Calculated properties

[PET-OMat-S (machine-learned potential)] hexagonal AlC2TaW2 (space group P6_3/mmc): E_form = -0.23 eV/atom